Computed values

Mg2HfZr3In6 (I4mm); r2SCAN+D3(BJ)-ATM; formation energy from the elements: -0.30 eV/atom
AuSbS2 (Cm); LDA (remark: doubtful: it includes the strain energy of another functional's geometry); formation energy from the elements: -0.02 eV/atom
BaLaTi2O6 (P4/mmm); optPBE-vdW; formation energy from the elements: -3.48 eV/atom
CsTlTe (P3m1); RPA@r2SCAN; formation energy from the elements: -0.75 eV/atom
MgCuInTe2S (Cm); PBEsol; formation energy from the elements: -0.50 eV/atom
LuScCS (R3m); PET-OMat-S (machine-learned potential); formation energy from the elements: -1.36 eV/atom
SrMn2NAs (Cmcm); PBEsol; formation energy from the elements: -0.66 eV/atom
LiAgS (F-43m); LDA; formation energy from the elements: -0.61 eV/atom
Mg4ZnO5 (I4/m); r2SCAN; formation energy from the elements: -2.75 eV/atom
LiRhSe2 (R-3m); HSE06; formation energy from the elements: -0.89 eV/atom
Mg5ZnS3Se3 (R3); AM05; formation energy from the elements: -1.15 eV/atom
MgHg3Te4 (P3m1); PET-OMat-S (machine-learned potential); formation energy from the elements: -0.33 eV/atom
KSrPdAg (Amm2); LAK (remark: doubtful: it includes the strain energy of another functional's geometry); formation energy from the elements: -0.22 eV/atom
Sr2AsCl (R-3m); r2SCAN+rVV10; formation energy from the elements: -1.99 eV/atom
Mo3WO12 (P1); HSE06; formation energy from the elements: -1.93 eV/atom
Ca2FeN2 (C2/m); r2SCAN (remark: not the ground state); formation energy from the elements: -0.82 eV/atom